Q: What does PBE0@PBE give for Ga4InP5 (Imm2, No. 44) (+4.5% [100] uniaxial strain, lateral dimensions fixed)?
A: The theoretical bandgap energy is 2.1 eV.